Simulation summary

1. Ge1 O6 Si2 (C2), under uniaxial strain of +2% in the [001] direction: mBJ calculated minimum direct energy gap 7.325 eV
2. hexagonal BaTiO3 (P63/mmc), +2% uniaxial strain along [1-100]: DFT (PBE) average strain perpendicular to the loading direction -0.455 %
3. IrPt2NiSi4 (Pm): DFT (PBEsol) mean atomic volume 14 Å³ per atom
4. Ge2 O8 Si1 Sn1 (Cmm2): DFT-LDA conduction-band effective mass 0.26 m0
5. LaSc2LuO6 (R3): DFT (PBEsol) elastic constant C33 182.9 GPa, elastic constant C44 71.18 GPa
6. Hf1 N4 Si2 (Cc), 2 GPa: DFT (PBEsol) longest N–X distance (X = first-shell neighbor) 1.899 angstrom, ΔV/V -0.997 %
7. Ge1 Nb1 Si3 W1 (Amm2): rev-vdW-DF2 average DOS within approximately ±0.2 eV of the Fermi level 0.268 states/eV per atom
8. Al2 Ga1 N3 (P3m1): DFT (PBE) direction-averaged hole mass m_h (harmonic mean) 0.714 m0